Calculated properties

rhombohedral BiLaO3 (R3c) was studied in B3LYP, where its computed Eg (direct) equals 5.03 eV, its computed band gap including spin-orbit coupling equals 4.70 eV, its crystal density equals 6.55 g/cm3 and its ΔE vs. competing phases equals 87 meV per atom. The (10-10) surface of Cu2Zn (P-3m1) was studied in r2SCAN+rVV10, where its surface energy equals 1.67 J m-2. Within r2SCAN+rVV10, orthorhombic CaCuIn3 (Pnma) is found to have a shear modulus of 34 GPa and a Young's modulus of 86 GPa. As measured, O2Si (P3221) has a mean surface energy of 0.78 J/m² (quartz, powder). α-quartz O2Si was studied in DFT (r2SCAN) (remark: with most of the surface rearranged), where its elongation of the Wulff shape equals 1, its equilibrium morphology flatness equals 1.113, its fractional area of the dominant set of symmetry-equivalent faces on the Wulff polyhedron equals 100 %, its Wulff-averaged surface energy equals 1.26 J m-2, its ΔEf (5 nm particle) equals -2.873 eV per atom and its Wadell sphericity of the Wulff polyhedron equals 0.81. Within DFT (r2SCAN), ScAlF6 (Fm-3m) is found to have a ΔHf of -4.07 eV per atom. Within DFT (r2SCAN), a neutral Cu vacancy in Cu3SbSe4 (Pmn21) (Cu-rich) is found to have an energy of formation of 0.36 eV. orthorhombic Hf3MoZn2 (Cmmm) was studied in DFT (r2SCAN), where its V/N equals 18.1 Å3/atom. Within DFT (r2SCAN), helium in an interstitial position in rhombohedral Hf5N4 (R-3m) is found to have a net cell magnetic moment change ΔM for one added He atom of 0.00 μB.